DFT results

B2GP-PLYP-D3(BJ)//ωB97X-D3(BJ) predicts that the gas-phase dissociation EtCHO → CH3CHCHO + H (parent molecule: propanal) (remark: not checked against measurements) has a BDE(0 K) of 3.76 eV.
r2SCAN + defect scattering theory gives off-center C_Mo in tetragonal Mo5Si3 (pentamolybdenum trisilicide) in I4/mcm (the 4b Mo site) (remark: not checked against measurements) a Tr(Δρ0)/(3c) (c → 0) of 43.6 μΩ cm per at.%, a residual resistivity increase per at.% of defects along [100], dilute limit of 39.7 μΩ cm per at.% and an out-of-plane (c-axis) residual resistivity per at.%, dilute limit of 51.4 μΩ cm per at.%.
DFT (PBEsol) gives helium in an interstitial position (He_i) in wurtzite aluminum nitride in P6_3mc (in the lowest form on its migration path) (remark: not checked against measurements) a relaxation volume of the defect with charge 0 of 3.1 Å³.
r2SCAN on r2SCAN+rVV10 geometries gives an S atom (in C4H9S; bonded to C, and to Zr of the surface; accepting an H bond from O) of reacted BuSH (split into C4H9S (on Zr) and H (on O)) on hydroxylated m-ZrO2(-111) at a bridging OH coverage of 4.5 nm⁻² (coverage 0.75 per nm²) (remark: other products may be lower) a ground-state q_Bader(S) of -0.60 e, a q_Bader(S) with the core hole (hole charge included) of -0.33 e and a screening electrons gained by the adsorbate with the core hole (Bader count, which overstates charge transfer) of 0.30.
HISS gives a stack of SiO2 on Si(111) (interface 2) (remark: one small model of the interface; the same calculation in HSE06 missed its lab check) a valence band offset of silicon with amorphous SiO2, as VBM of silicon minus VBM of the amorphous SiO2 of 4.15 eV and a ΔEC = EC(a-SiO2) − EC(Si) of 2.99 eV.
r2SCAN meta-GGA predicts that W on Cu's site at the top of the slip by 1/6[11-2] on (111) in Cu in Fm-3m has a Bader charge on W at the site closest to the fault plane of 0.58 e, a nearest-neighbour distance of W at the site closest to the fault plane of 2.521 Å, a tungsten Bader net charge away from the fault (bulk-like site) of 0.58 e, a dNN(W) far from the fault of 2.565 Å and a ΔV_rel at a site remote from the fault plane of 5.8 Å³.
r2SCAN meta-GGA gives an In atom (bonded to 5 O; to 6 O without the defect; 2.37 Å from the defect) at an O vacancy (charge 0; the missing O was bonded to 4 In; nearest metals In at 1.7 Å, In at 2.1 Å, In at 2.2 Å, In at 2.4 Å and Ga at 3.4 Å) in amorphous In-Ga-Zn oxide (In:Ga:Zn = 3:1:2) (remark: such values missed their lab check, which had only other elements; a learned potential made the glass; includes a lasting rearrangement of the glass) a ¹¹⁵In quadrupolar coupling constant C_Q of 165 MHz and a η (EFG) of 0.83.
ωB97M-V//ωB97X-D3(BJ) predicts that the gas-phase dissociation W(C6H6)⁻ → W⁻ + C6H6 (remark: not checked against measurements; a ground state's spin is unsure) has a ΔE of dissociation at 0 K of 1.69 eV.